Calculated properties

crystal	space group	case	theory	remark	result
tetragonal Pb5SSe4	I4/m	(110) facet, 13.6 Å thin film	PBEsol	-	surface energy γ 0.35 J m-2
hexagonal BaCdOS	P63mc	(11-20) facet, 6.3 Å thin film	PBEsol+D3	-	VBM depth below vacuum 4.23 eV
Cs3TeO3F3	R3	S substituting for O, 1 in 9	r²SCAN-L	doubtful: it includes the strain energy of another functional's geometry	substitutional energy 1.87 eV
tetragonal GaAl3N4	I-42m	neutral antisite Al on the Ga sublattice, supercell size: 40 atoms, reference: pure elements	r2SCAN	-	formation enthalpy -1.90 eV
monoclinic InAlSe2	C2/c	(001) facet, 22.1 Å thin film	LDA	-	VBM depth below vacuum 5.03 eV
tetragonal LaFeCN	P4/nmm	Co substitutional on Fe, 1 of 8 replaced	r²SCAN-L	doubtful: it includes the strain energy of another functional's geometry	substitutional energy -0.37 eV
tetragonal LiZr3	I4/mmm	-	LDA	-	near-Fermi-level density of states (DOS, window half-width ≈ 0.4 eV) 1.074 states/eV per atom
tetragonal AgIn5Sb	I4mm	(100) facet, 8.2 Å thin film	HSE12s	doubtful: the cells may differ in a second way, such as a distortion that only some of them made, so their differences needn't come from the stated change	electron work function 4.09 eV
rhombohedral Ti8Ta6Al	R-3	(10-11) facet, 11.8 Å thin film	SG4	-	near-Fermi-level density of states (DOS, window half-width ≈ 0.2 eV) 1.252 states/eV per atom
trigonal GaAl3B2As6	P3m1	C substitutional on As (site 6 of 6), 1 of 18 replaced	PBEsol	-	calculated largest gap near E_F 0.415 eV; calculated E_gap (HOMO-LUMO) 0.000 eV
rhombohedral K5AuP2	R-3m	(11-20) facet, 5.6 Å thin film	HISS+SOC	-	calculated E_g 0.28 eV
orthorhombic Co4Hf2Si3Ge	Amm2	-	SevenNet-l3i5 (machine-learned potential)	-	formation enthalpy -0.71 eV per atom
triclinic Cd3Hg2STe4	P1	-	SevenNet-l3i5+D3(BJ) (machine-learned potential)	-	Voigt–Reuss–Hill shear modulus 11.11 GPa; Young's modulus (Voigt–Reuss–Hill average) 30.49 GPa; Voigt-Reuss-Hill Poisson ratio ν_VRH 0.373; aggregate compressional wave velocity V_P 2.900 km/s; polycrystalline shear wave velocity 1.307 km/s; θ_D^el 137.2 K
orthorhombic TiNbAl3Pt3	Pmm2	-	r2SCAN	-	polycrystalline shear wave velocity 2.694 km/s; θ_D^el 359.6 K
hexagonal V2NAs	P63/mmc	(11-20) facet, 6.1 Å thin film	HSE06	doubtful: it includes the strain energy of another functional's geometry	surface energy γ 1.48 J m-2
rhombohedral InGa2P3	R3	neutral antisite In on the Ga sublattice (site 1 of 2), supercell size: 24 atoms, reference: pure elements	PET-MAD-S 1.6 (machine-learned potential)	-	formation enthalpy 0.51 eV
tetragonal CoNi4	I4/m	(110) facet, 3.9 Å thin film	HSE06	-	electron work function 3.96 eV
triclinic CsSnGaF6	P1	neutral vacancy on the F sublattice (site 1 of 6), 27 atoms/cell	r2SCAN	doubtful: differences from other cells or methods may come from unequal k-meshes, smearings or other settings	largest local spin magnetic moment μ_spin 0.239 Bohr magnetons
tetragonal Ta8Zn	I4/mmm	(110) facet, 13.6 Å thin film	HSE06	-	near-Fermi-level density of states (DOS, window half-width ≈ 0.2 eV) 0.754 states/eV per atom
Co2Pt	I4/mmm	-	PBEsol+SOC	-	near-Fermi-level density of states (DOS, window half-width ≈ 0.2 eV) 0.941 states/eV per atom; largest local spin magnetic moment μ_spin 1.707 Bohr magnetons; maximum magnitude of the site-projected orbital moment 0.065 Bohr magnetons
orthorhombic CaBiO2I	Cmcm	(110) facet, 20.9 Å thin film	r²SCAN+rVV10	-	calculated E_g^dir 3.355 eV
triclinic AlBr4	P-1	-	r²SCAN+D3(BJ)	-	calculated largest gap near E_F 2.495 eV; calculated E_gap (HOMO-LUMO) 2.495 eV
rhombohedral silicon monotelluride (SiTe)	R-3m	atomically thin sheet, 1-layer	r²SCAN+rVV10	-	near-Fermi-level density of states (DOS, window half-width ≈ 0.2 eV) 0.102 states/eV per atom
trigonal diiron silicide (Fe2Si)	P-3m1	Pt substitutional on Si, 1 of 12 replaced	BEEF-vdW	-	near-Fermi-level density of states (DOS, window half-width ≈ 0.4 eV) 0.749 states/eV per atom; spin polarisation near the Fermi level 20.14 %; total spin moment per cell 26.22 Bohr magnetons; largest local spin magnetic moment μ_spin 2.529 Bohr magnetons